Computed values

Compound, Space group, Method, Formation energy per atom [eV per atom]
PaMnAl, Imma, r2SCAN meta-GGA, -0.25
Ti2MnFe3, #166, r2SCAN meta-GGA, -0.20
BaPbCr2O5, #123, r²SCAN+U, -2.09
MgBe2P2, #164, r2SCAN meta-GGA, -0.58
Sc2TiMn3Si3, #38, r2SCAN meta-GGA, -0.65
Tl2NiGeO5, #1, r²SCAN+U, -1.25
lanthanum indium oxide, #12, r2SCAN meta-GGA, -2.72
Li5MgSbTe2, #156, r²SCAN+rVV10, -1.00
Ba8Cu3Nb5O24, #38, r2SCAN meta-GGA, -2.76
BiGa3O6, Cmc21, r²SCAN+rVV10, -1.94
ScVO3, #148, r2SCAN meta-GGA, -3.20
Al2N, #7, r2SCAN meta-GGA, -1.01
W3Pb, #59, r2SCAN meta-GGA, 0.05
KScO2, R-3m, r2SCAN meta-GGA, -3.02
Fe4AlGeO8, #198, r2SCAN meta-GGA, -1.87
sodium tetrahydridogallate, #63, r2SCAN meta-GGA, -0.17